| Crystal | Symmetry | Method | Re εr at 633 nm wavelength | Dielectric loss factor ε″ at 633 nm wavelength |
|---|---|---|---|---|
| Mg4NiCu2 | #166 | DFT (r2SCAN) | -12 | 17 |
| YVB4 | #55 | DFT (r2SCAN) | 6.0 | 17 |
| CaRhCu4 | #216 | DFT (r2SCAN) | -9.7 | 20 |
| HfRuAl | #189 | DFT (r2SCAN) | 10 | 17 |
| LaPtZnGe2 | P4/nmm | DFT (r2SCAN) | 4.1 | 19 |
| NaPbTi2O6 | C2/c | DFT (r2SCAN) | 4.8 | 0.01 |
| PdAl4Si | #141 | DFT (r2SCAN) | 12 | 35 |
| Mg4CuAu3 | #166 | DFT (r2SCAN) | -30 | 15 |
| Mo2AlB2 | #127 | DFT (r2SCAN) | 18 | 16 |
| ScTi4Fe5 | #123 | DFT (r2SCAN) | 16 | 35 |
| Sr2ZnIn | #225 | DFT (r2SCAN) | -4.3 | 15 |
| Ag3Zn3Ga2 | #12 | DFT (r2SCAN) | -21 | 25 |
| Pd3Ag4Au4 | #38 | DFT (r2SCAN) | -5.9 | 14 |
| MgPdPtCu | #47 | DFT (r2SCAN) | -2.0 | 22 |
| Ni3Si2 | #43 | DFT (r2SCAN) | 0.11 | 21 |
| V6CoAl | #200 | DFT (r2SCAN) | -9.7 | 34 |
| Mg3HfRh4 | R-3m | DFT (r2SCAN) | -6.4 | 16 |
| K2Au3 | Immm | DFT (r2SCAN) | -0.25 | 14 |
| MnAuZn2 | #225 | DFT (r2SCAN) | -8.4 | 9.1 |
| SrIrSi3 | #107 | DFT (r2SCAN) | -11 | 16 |
| La3RuI3 | #11 | r2SCAN+rVV10 | 6.6 | 4.6 |
| SrPd6Sb4 | #187 | DFT (r2SCAN) | -6.1 | 12 |
| antiperovskite La3InN | #221 | r2SCAN+rVV10 | -4.6 | 18 |
| Ag2SbS3 | Immm | DFT (r2SCAN) | 6.0 | 5.7 |
| Eu2PBr | #166 | r2SCAN+rVV10 | 5.8 | 2.8 |
| Mg3Au2Ga | #71 | DFT (r2SCAN) | -21 | 20 |
| Hf3ZrPt4 | Pm | DFT (r2SCAN) | 6.4 | 19 |
| Mg4AgZn | #97 | DFT (r2SCAN) | -27 | 11 |
| TiAg2 | #129 | DFT (r2SCAN) | -8.7 | 30 |
| Pd2Au6Sn | P42/mnm | DFT (r2SCAN) | -8.7 | 11 |
| HfPdPt | #107 | DFT (r2SCAN) | 4.1 | 10 |
| Sr2MgPd4P3 | #115 | DFT (r2SCAN) | -3.3 | 11 |